Computed values

We ran EAM (force field) on Ta5W(101) in P4/mmm (t_film = 12.4 Å) and found that its surface energy is 2.48 J m⁻². When the (110) surface of BaCa4Zn in P4/mmm (5.4 Å film) is calculated with r²SCAN, the surface energy is 0.45 J m⁻². We ran HSEsol on Al2GeLa8(001) in C2/m (t_film = 13.4 Å) (remark: doubtful: it includes the strain energy of another functional's geometry) and found that its surface energy is 0.94 J m⁻². We ran EAM (force field) on the (110) surface of Zr2TiNi in P4mm (4.4 Å film) and found that its surface energy is 1.66 J m⁻². We ran PET-OMAD-S (machine-learned potential) on the (100) surface of Ti3MoGa2 in Cmmm (8.5 Å film) and found that its surface energy is 2.01 J m⁻². We ran PBEsol on FFeO3Te(001) in P2_1/c (t_film = 6.2 Å) (remark: not the ground state) and found that its surface energy is 0.85 J m⁻². We ran r²SCAN on the (0001) surface of CoNi2Al2 in R-3m (9.7 Å film) and found that its surface energy is 1.87 J m⁻². We ran HISS on monoclinic sodium hexafluoroscandate(001) (t_film = 12.2 Å) (remark: doubtful: it includes the strain energy of another functional's geometry) and found that its surface energy is 0.41 J m⁻². When AgCu3In(001) in P-1 (t_film = 12.1 Å) is calculated with HSEsol (remark: doubtful: it includes the strain energy of another functional's geometry), the surface energy is 1.17 J m⁻². When Ba2LuO6W(110) in Fm-3m (t_film = 8.8 Å) is calculated with r²SCAN, the surface energy is 1.32 J m⁻². We ran PET-OMat-S (machine-learned potential) on CoSi2Zr2(010) in C2/m (t_film = 5.8 Å) and found that its surface energy is 2.20 J m⁻². When F6Fr3Ir(110) in Fm-3m (t_film = 13.6 Å) is calculated with r²SCAN (remark: doubtful: the cells may differ in a second way, such as a distortion that only some of them made, so their differences needn't come from the stated change), the surface energy is 0.20 J m⁻².